HSE06 gives a C atom (bonded to 4 C at 1.54 to 1.55 Å; 1.2 Å into the diamond from the interface) in a stack of SiO2 on diamond(111) (remark: one small model of the interface) an intrinsic-atomic-orbital (IAO) charge of C (ground state) of -0.05 e.
HSE06 predicts that a C atom (bonded to 3 Si at 1.85 to 1.86 Å; 0.0 Å from the defect's centre; 0.8 Å into the 4H-SiC from the interface) at a C dangling bond (backed by three Si) (charge 0; spin moment 1 μB; 0.8 Å into the 4H-SiC from the interface) in a stack of nitrided SiO2 film on a 4H-SiC(11-20) substrate (remark: one small model of the interface) has an intrinsic-atomic-orbital (IAO) charge of C (ground state) of -0.86 e.
HSE06 predicts that a C atom (bonded to 3 Si at 1.84 to 1.85 Å; 0.0 Å from the defect's centre; 1.1 Å into the 4H-SiC from the interface at the C face (000-1) of 4H-SiC) at a C dangling bond (backed by three Si) (charge 0; spin moment 1 μB; 1.1 Å into the 4H-SiC from the interface at the C face (000-1) of 4H-SiC) in a stack of Al2O3 on 4H-SiC(0001) (remark: one small model of the interface) has an intrinsic-atomic-orbital (IAO) charge of C (ground state) of -0.82 e.